We ran r²SCAN on cubic thulium scandium oxide (TmSc3O6) (Ia-3) and found that its volume is 12.4 Å³ per atom.
When Cu3AlP2 (P42/mcm) is calculated with r2SCAN+rVV10, the volume is 14.1 Å³ per atom.